Compound	Symmetry	System	Theory	Remark	Result	measured
elpasolite Cs2LiLaCl6	Fm-3m	-	HSE06 hybrid DFT	-	theoretical smallest direct gap 6.350 eV	-
tetragonal Hf4CN2	I-4m2	under uniaxial strain of -0.75% in the [110] direction	r2SCAN meta-GGA	-	mean density of states in a window of roughly ±0.2 eV centred on EF 0.536 states/eV per atom; strain energy 0.600 meV per atom; uniaxial normal stress (compression negative) -1.909 GPa	-
orthorhombic SrFePt	Imma	under uniaxial strain of -2.4% in the [100] direction	DFT (PBEsol)	-	net magnetization 0.87 Bohr magnetons per atom	-
monoclinic HfVO4	P21	biaxial ε∥ = +3%, (010) plane	DFT (PBE)	doubtful	strain energy 13.60 meV per atom	-
BN	P-6m2	+1% biaxial strain in the (0001) plane	r2SCAN+rVV10	-	a 2.527 Å; lattice parameter c 6.455 Å; ρ 2.309 g/cm^3; avg. NN distance rNN 1.459 Å; minimum first-shell coordination distance d_min of N 1.459 Å; largest N–ligand distance in the first coordination shell 1.459 Å	unstrained BN (hexagonal B12): density 2.25 g/cm³ (X-ray density); unstrained BN (α, hexagonal, P-6m2): a = 2.504, c = 6.661 Å
tetragonal K2TaNbO6	P4/mmm	P = 4 GPa	SCAN	-	theoretical smallest direct gap 2.424 eV	-
zinc-blende boron phosphide	-	-	HSE03	-	theoretical band-gap energy 1.78 eV	band gap 2.1 eV (indirect)
L10 PtZn	-	P = 3 GPa	DFT (PBE)	-	mean density of states in a window of roughly ±0.2 eV centred on EF 0.221 states/eV per atom; ⟨vF⟩ 11.48 10⁵ m/s	-